| compound | symmetry | theory | result |
|---|---|---|---|
| AlMg2B6 | Pbam | r2SCAN | unscreened Drude ħω_p 4.99 eV; smallest eigenvalue of the unscreened plasma frequency tensor 2.67 eV; position of the lowest plasmon resonance 2.75 eV; interband absorption edge 3.85 eV; optical transparency window width ΔE above the plasmon 1.10 eV; plasmonic figure of merit −ε′/ε″ at 633 nm 0.00 |
| GaZn2CoCa | P4/mmm | r2SCAN | electron occupation of the 4p subshell per gallium atom 3.0; centre of gravity of the occupied Ga 4p states with respect to the Fermi energy -2.81 eV |
| RhInGa | Pnma | r2SCAN | optical dielectric constant (real part, 633 nm) 4.5; imaginary part of the dielectric constant at a wavelength of 633 nm 18 |
| Ba8Ge2Si | C2/m | r2SCAN | dE_g/dP -28.2 meV/GPa; computed band-gap deformation potential dE_g/d ln V 0.46 eV; computed logarithmic volume derivative of the minimum direct bandgap 0.17 eV; log-log slope of magnetic moment versus volume 0.51; bulk modulus (K) 16.4 GPa |
| C34H22N6O14Zn4 | P-1 | r2SCAN+rVV10 | bulk modulus B0 39 GPa |
| Co6HfGe6 | P6/mmm | r2SCAN | modulus of rigidity 110 GPa; Young's modulus 277 GPa; Poisson coefficient 0.26; mass density 9.64 g/cm^3; bulk modulus (K) 189 GPa; elastic anisotropy (universal index) 0.18 |
| Ta2CaLiO6F | Imma | r2SCAN shifted to the HSE06 gap | n(0) 1.95; optical permittivity ε_opt 3.82; real part of the complex refractive index at 589 nm 2.00; static electronic birefringence 0.044; optical anisotropy Δn (589 nm) 0.050; reciprocal dispersive power 32 |
| Ga2Pd4Sr | P42/mnm | r2SCAN | electron occupation of the 4d subshell per palladium atom 9.4; centre of gravity of the occupied Pd 4d states with respect to the Fermi energy -2.94 eV; electron occupation of the 4s subshell per gallium atom 1.3; centre of gravity of the occupied Ga 4s states with respect to the Fermi energy -6.60 eV; electron occupation of the 4p subshell per gallium atom 2.1; centre of gravity of the occupied Ga 4p states with respect to the Fermi energy -3.03 eV |
| Cs2OsO2F4 | I4/mmm | r2SCAN | average Bader charge of Cs 0.94 e; average Bader charge of Os 2.67 e; average Bader charge of O -0.86 e; average Bader charge of F -0.70 e |
| CeSrO2Br | Cmc21 | r2SCAN+U | mean Bader atomic volume of strontium 18.9 Å³; mean Bader atomic volume of cerium 21.5 Å³; mean Bader atomic volume of oxygen 15.4 Å³; mean Bader atomic volume of bromine 41.4 Å³ |
| HfMgSb | P4/nmm | r2SCAN | stiffness coefficient c11 125 GPa; stiffness coefficient c12 60.3 GPa; stiffness coefficient c13 44.8 GPa; stiffness coefficient c33 159 GPa; stiffness coefficient c44 39.8 GPa; stiffness coefficient c66 67.7 GPa |
| Cu6TaTi2 | P6/mmm | r2SCAN | dNN(Cu–Cu) 2.42 Å; dNN(Ta–Ta) 2.56 Å; dNN(Ti–Ti) 2.56 Å |